Calculated properties

## tetragonal MgCoGa in I4mm
SevenNet-0 (machine-learned potential) results
remark: doubtful: it relaxed to a cell whose proportions differ from the given one's by over 8%; without LO-TO splitting
highest Γ-point phonon frequency: 276 cm-1

## orthorhombic Cd6S5Se in C222
DFT-PBEsol results
average volume per atom: 25.2 A^3/atom

## A-type Y2O3 in P-3m1, +1.6% biaxial strain in the (0001) plane
DFT (LDA) results
average high-frequency dielectric constant: 4.491
long-wavelength refractive index n_∞ averaged over polarisation directions: 2.119
refractive index difference n_e − n_o: -0.029
measured: unstrained Y2O3 (Ia-3): electronic permittivity 3.64, refractive index 1.92 (mean index)

## Sr3AsP in Pmmn
DFT-HSE06 results
average volume per atom: 32.3 A^3/atom